According to ωB97M-V with measured sublimation enthalpies, the reaction MoCp2Cl2(g) + 2 chd(g) → Mo(s) + 2 C6H6(g) + 2 CpH(g) + 2 HCl(g) (chd: 1,3-cyclohexadiene) (remark: this method missed its lab check) has a ΔH(298 K) of reaction of -0.03 eV.
At the CCSD(T) with measured sublimation enthalpies level, the reaction WO2Cl2(g) + 3/2 HCHO(g) → W(s) + 3/2 CO2(g) + 2 HCl(g) + 1/2 H2O(g) shows a ΔH(298 K) of reaction of -0.14 eV.
At the CCSD(T) with measured sublimation enthalpies and rev-vdW-DF2's formation energy of the solid level, the reaction Ti(CH3)2Cp2(g) + 5 Al(CH3)3(g) + 17/2 H2(g) → Al3Ti(s) + 2 AlCp(g) + 17 CH4(g) shows a ΔH(298 K) of reaction of -8.10 eV.
At the ωB97M-V with measured sublimation enthalpies and rev-vdW-DF2's formation energy of the solid level, the reaction MoO2Br2(g) + 3/2 Si2Cl6(g) + 13/2 H2(g) → MoSi2(s) + SiBr2(g) + 9 HCl(g) + 2 H2O(g) (remark: this method missed its lab check) shows a ΔH(298 K) of reaction of 4.09 eV.
At the CCSD(T) with measured sublimation enthalpies and rev-vdW-DF2's formation energy of the solid level, the reaction Ni(CH2CHCH2)Cp(g) + 2 Al(CH3)3(g) → NiAl(s) + 1/8 Al(CH3)2Cp(g) + 7/8 Al(CH2CHCH2)(CH3)2(g) + CpH(g) + 15/8 C2H4(g) + 7/4 H2(g) shows a ΔH(298 K) of reaction of 0.53 eV.
According to ωB97M(2) with measured sublimation enthalpies, the reaction Co(tmeda)Cl2(g) + CH3OH(g) → Co(s) + CH3N(CH3)CHCHN(CH3)CH3(g) + HCHO(g) + H2(g) + 2 HCl(g) (tmeda: tetramethylethylenediamine) (remark: the same calculation in ωB97M-V missed its lab check) has a ΔH(298 K) of reaction of 3.60 eV.
According to ωB97M(2) with measured sublimation enthalpies, the reaction Ni(Me-amd)2(g) + 4 NH3(g) → Ni(s) + 8 HCN(g) + 11 H2(g) (Me-amd: N,N'-dimethylacetamidinate) (remark: the same calculation in ωB97M-V missed its lab check) has a ΔH(298 K) of reaction of 12.39 eV.
At the ωB97M(2) with measured sublimation enthalpies and rev-vdW-DF2's formation energy of the solid level, the reaction 2 Co(iPr-amd)2(g) + SiHCl3(g) + H2(g) → Co2Si(s) + 3 HiPr-amd(g) + CH3CH(CH3)NCCH2(g) + CH3CN(g) + 1/2 C2H4(g) + 3 HCl(g) (HiPr-amd: N,N'-diisopropylacetamidine, iPr-amd: N,N'-diisopropylacetamidinate) (remark: the same calculation in ωB97M-V missed its lab check) shows a ΔH(298 K) of reaction of 2.51 eV.
At the CCSD(T) with measured sublimation enthalpies and rev-vdW-DF2's formation energy of the solid level, the reaction 1/2 [ScCl3]2(g) + 5/2 SiH2Cl2(g) → ScSi(s) + 3/2 SiHCl3(g) + 7/2 HCl(g) shows a ΔH(298 K) of reaction of 3.72 eV.
According to CCSD(T) with measured sublimation enthalpies and rev-vdW-DF2's formation energy of the solid, the reaction 5 Ti(N(CH3)2)4(g) + 6 Si2Cl6(g) → Ti5Si3(s) + 9 SiCl4(g) + 20 CH3NCH2(g) + 10 H2(g) has a ΔH(298 K) of reaction of 22.16 eV.
According to ωB97M-V with measured sublimation enthalpies, the reaction Cu(hfac)2(g) + Si2H6(g) → Cu(s) + 2 SiH3OC(CF3)(CHC(CF3)(O))(g) (hfac: hexafluoroacetylacetonate) (remark: this method missed its lab check) has a ΔH(298 K) of reaction of -1.64 eV.
At the ωB97M(2) with measured sublimation enthalpies and rev-vdW-DF2's formation energy of the solid level, the reaction TiCpCl3(g) + 17/3 SiH2Cl2(g) → TiSi2(s) + 5/3 CH3CCH(g) + 11/3 SiCl2(g) + 4/3 H2(g) + 7 HCl(g) (remark: the same calculation in ωB97M-V missed its lab check) shows a ΔH(298 K) of reaction of 13.00 eV.